| Crystal | Case | Functional | Remark | Shortest bond length Co-Co [Å] | Longest bond length Co-Co [Å] | Bond length Co-O (to the adsorbate) [Å] |
|---|---|---|---|---|---|---|
| adsorbate-free Co (0001) facet | surface Co atom (bonded to 9 Co, and to O of the adsorbate; 0.1 Å above the adsorbate-free surface's top heavy atom; one of 4 alike) beside intact adsorbed MoO2Cl2, coverage 1.19 × 10¹⁴ cm⁻² | r2SCAN+rVV10 | partly dissociated, with a bond stretched by over 18%; at best metastable, as a reacted form is lower | 2.44 | 2.52 | 2.08 |